[rev-vdW-DF2] (101)-oriented alpha-cristobalite SiO₂ with 4.9 Q3 Si-OH surface sites per nm², band of the bend of OH bonded to Si (the lower in wavenumber of 2 such; one mode per cell) at the reacting site after the step Mg-O-H* + Hf(NMe2)4 → Mg-O-Hf(NMe2)3* + HNMe2 (earlier: MgCp2 binds at O-H and loses Cp as CpH, then H2O replaces the grafted group's Cp with OH, releasing CpH), cell area 1.6 nm² (remark: not checked against measurements; the product may have lower forms): integrated IR absorption intensity per cell, polarised along the surface normal = 3.4 km/mol